DFT results

Ca6In2NF (space group Fm-3m) | r2SCAN (remark: the magnetic order is undecided) | largest atomic magnetic moment 0.11 μB | magnetization 0.03 T | absolute DOS spin polarization at E_F 16 %
Ca8Ni15O21(BO5)(O2)7 (space group P1) | r2SCAN+U (remark: the magnetic order is undecided) | largest atomic magnetic moment 1.17 μB | magnetization 0.04 T | energy of the lowest non-ferromagnetic order relative to the ferromagnetic state -11 meV per magnetic atom
Pt8V3Ti (space group Amm2) | r2SCAN | largest atomic magnetic moment 1.16 μB | magnetization 0.00 T | absolute DOS spin polarization at E_F 0.00 % | energy of the lowest non-ferromagnetic order relative to the ferromagnetic state -21 meV per magnetic atom
CrAgO4 (space group Cmcm) | r2SCAN+U | largest atomic magnetic moment 0.39 μB | magnetization 0.00 T | energy of the lowest non-ferromagnetic order relative to the ferromagnetic state -48 meV per magnetic atom
TaVNiPt5 (space group P4/mmm) | r2SCAN | largest atomic magnetic moment 1.85 μB | magnetization 0.21 T | absolute DOS spin polarization at E_F 77 % | energy of the lowest non-ferromagnetic order relative to the ferromagnetic state 16 meV per magnetic atom
Au2WV2C2 (space group P63/mmc) | r2SCAN (remark: the magnetic order is undecided) | largest atomic magnetic moment 0.35 μB | magnetization 0.00 T | absolute DOS spin polarization at E_F 0.00 % | energy of the lowest non-ferromagnetic order relative to the ferromagnetic state -1 meV per magnetic atom
AlFe3Si2 (space group P4/mmm) | r2SCAN (remark: the magnetic order is undecided) | largest atomic magnetic moment 2.56 μB | magnetization 0.22 T | absolute DOS spin polarization at E_F 16 % | energy of the lowest non-ferromagnetic order relative to the ferromagnetic state -0.7 meV per magnetic atom
LiCu2O4 (space group Fd-3m) | r2SCAN | largest atomic magnetic moment 0.77 μB | magnetization 0.52 T | absolute DOS spin polarization at E_F 100 % | energy of the lowest non-ferromagnetic order relative to the ferromagnetic state 21 meV per magnetic atom